Computed values

crystal; symmetry; system; method; remark; result
quartz (SiO₂); P3₂21; interstitial silicon, charge +3, spin 1/2, about C1 symmetry, nucleus: Si with 4 O at 1.58 to 1.79 Å, part of the defect, 3.64 Å from the atom with the most spin; PBEsol on HSE06 geometries; "this charge is never the stable one; the isotropic part lacks core polarization"; "A_iso(²⁹Si) -11.0 MHz; silicon-29 dipolar hyperfine coupling constant (A∥ − A_iso)/2 -1.27 MHz"
LaCo₂B₂; I4/mmm; r2SCAN structure; r2SCAN + SOC + Boltzmann transport with a constant mean free path; the same calculation in r2SCAN missed its lab check; "apparent charge-carrier density from the modulus of the mean Hall constant at 295 K 2.89 ×10²² cm⁻³; Hall mobility per nanometre of carrier mean free path (T = 295 K) 1.46 cm² V⁻¹ s⁻¹"
one Ar atom on free-standing monolayer 1H-WS2 with two S vacancies, one in each face and as close as they can be; -; -; HSE06-D3(BJ) on r2SCAN+rVV10 geometries; "r2SCAN+rVV10 missed its lab check on the few such cases measured; bonds of the sheet break open; new bonds form within the sheet; an electronic state is unsure; partly strain, at r2SCAN+rVV10's lattice constant"; "ΔE (free gas → permeation TS) 7.39 eV; Ea for membrane permeation (from the physisorbed state) 7.58 eV"
W(110) (clean surface); -; "Al atom (in C4H10AlO; bonded to O and C, and to 2 W of the surface) of reacted AlMe2(OiPr) (split into C4H10AlO (on W) and CH3 (on W)), coverage 0.88 per nm²"; RPBE ΔSCF on r2SCAN+rVV10 geometries; "not checked against measurements; other products may be lower"; core-level Al 2p3/2 binding-energy shift (relative to Al bonded to O and 2 C in gaseous AlMe2(OiPr), after adding the adsorbate-free surface's work function) -2.01 eV
α-Al₂O₃; R3̄c; carbon on the aluminum site paired with interstitial oxygen, charge +2, spin 1/2, about C1 symmetry, nucleus: Al with 6 O at 1.79 to 2.10 Å, 1.93 Å from the atom with the most spin; DD-PBE0 on HSE06 geometries; the isotropic part lacks core polarization; "²⁷Al isotropic hyperfine coupling constant -14.6 MHz; axial hyperfine coupling constant b of ²⁷Al with A∥ = a + 2b 1.03 MHz"
H-terminated Si(111) with one H per top-layer Si atom; -; etch step (*Si)GeH3 + HCl(g) → *SiH + GeH3Cl(g) (HCl breaking the last Ge-Si back bond), 1.15 nm² cell; ωB97M-V//r2SCAN+rVV10; not checked against measurements; "binding energy of the reactant on the surface before reaction (negative if bound) -0.15 eV; reaction energy ΔE = E(separated products) − E(separated reactants) -0.20 eV; final-state energy before desorption, relative to the separated reactants -0.37 eV; desorption energy (E_des) of the gas-phase product 0.17 eV"
gas-phase fragmentation [CFClI₂]⁺ (rearranged structure) → [CClI₂]⁺ + F; -; -; ωB97M-V//ωB97X-D3(BJ); not checked against measurements; energy of dissociation at 0 K 2.65 eV
bare amorphous InGaZnO₄ substrate; -; "surface In atom (bonded to 3 O, and to C of the adsorbate; 0.5 Å below the adsorbate-free surface's top heavy atom) beside reacted MgCp2 (split into C5H5Mg (on O and Zn) and C5H5 (on In)), coverage 0.86 per nm²"; r2SCAN+rVV10; "one small patch, and a learned potential made the glass; other products may be lower"; "length of the shortest indium–oxygen bond 1.97 Å; longest In–O bond length 2.21 Å; d(In–C_ads) 2.21 Å"